Simulation summary

When tetragonal CuNi2In (I-4m2, tetragonal) (at the lattice parameters of PtNi2In) is calculated with DFT (r2SCAN), the N(E) within ~0.2 eV of EF is 0.612 states/eV per atom, the average band velocity magnitude at EF is 4.785 10⁵ m/s and the maximum atom-resolved spin moment is 0.000 μB.
We ran GLLB-SC on CaSn2O5 (C2/c) and found that its calculated direct band gap is 4.052 eV.
When Cr2Te2ClI (Pmm2) is calculated with PBEsol+DMFT, the calculated band gap is 0.00 eV.
When rhombohedral CaPd4O8 (R-3m, rhombohedral) (under biaxial strain of -3% in the (0001) plane) is calculated with DFT (r2SCAN), the cell volume per atom is 13.7 Å³ per atom.
When tetragonal Pt5NiSnSi2 (I-4m2, tetragonal) is calculated with PET-OMat-S (machine-learned potential), the lowest zone-center optical phonon frequency (negative if imaginary) is 50.54 cm⁻¹.
When SiS2 (C2/m) is calculated with DFT (PBEsol), the calculated direct band gap is 0.886 eV.
When tetragonal CdGa2GeAs4 (I-42m, tetragonal) is calculated with PET-OMat-S+D3(BJ) (machine-learned potential) (remark: without LO-TO splitting), the ω_max(Γ) is 266 cm⁻¹.
We ran DFT (PBEsol) on cubic perovskite rubidium nickel trifluoride and found that its heat of formation is -2.14 eV per atom.
When tetragonal Sc3ZrAu2 (P4/mmm, tetragonal) is calculated with WC, the N(E) within ~0.2 eV of EF is 0.920 states/eV per atom.
We ran DFT (PBEsol) on TiFe2Cd (P4/mmm) (remark: doubtful) and found that its cell volume per atom is 13.9 Å³ per atom.
We ran DFT (r2SCAN) on orthorhombic MnCo2Pd5 (Cmmm, orthorhombic) and found that its N(E) within ~0.2 eV of EF is 0.767 states/eV per atom, its DOS spin polarization near EF is -58.63 % and its maximum atom-resolved spin moment is 3.944 μB.
When tetragonal MgHfPtZn (P42/mmc, tetragonal) (under biaxial strain of +1.2% in the (001) plane) is calculated with HSEsol+SOC, the calculated band gap is 0.00 eV.
When monoclinic C2H4N2S2 (P21/c, monoclinic) (at 2 GPa) is calculated with evGW@r2SCAN, the calculated band gap is 4.69 eV.
We ran PET-OMat-S (machine-learned potential) on CsCl-type baria and found that its cell volume per atom is 19.2 Å³ per atom.
When rhombohedral Mo3Se4 (R-3m, rhombohedral) (at the lattice parameters of Bi3Se4) is calculated with hybrid DFT (HSE06), the N(E) within ~0.2 eV of EF is 0.549 states/eV per atom.
We ran DFT (LDA) on trigonal ZnMg5Se4Te2 (P3m1, trigonal) and found that its calculated direct band gap is 0.684 eV.